zinc blende BN, C-vacancy pair (CB–VB), charge +1, spin 3/2, about Cs symmetry, nucleus: B with 4 N at 1.52 to 1.59 Å, 4.08 Å from the atom with the most spin, mean of 2 alike by DD-PBE0 on HSE06 geometries → isotropic ¹¹B hyperfine coupling a -6.44 MHz, axial ¹¹B hyperfine coupling b (A∥ = a + 2b) 1.06 MHz, net spin on the atom (in its Voronoi cell) -0.006 electrons